First-principles data

At the r2SCAN level, an O atom (bonded to 1 In, 1 Ga and 2 Zn; 3.02 Å from the defect) at an O vacancy holding one H (charge -1; as H on metal; the missing O was bonded to 1 In and 2 Ga; nearest metals Ga at 1.6 Å, In at 1.6 Å, Ga at 2.2 Å, In at 3.1 Å and Ga at 3.6 Å) in a-InGaZnO4 (cooling rate 3 K/ps) (remark: not checked against measurements; a learned potential made the glass; metals trap two of the electrons, and in HSE06 such forms are almost never as stable as charge +1; without the cell's charged background, about 0.2 eV higher per unit of positive charge; with the core hole its sign may differ) shows an initial-state O 1s binding-energy shift (relative to its element's mean in the defect-free film) of 0.02 eV and an initial-state O 1s binding-energy shift (relative to the same atom without the defect) of -0.11 eV.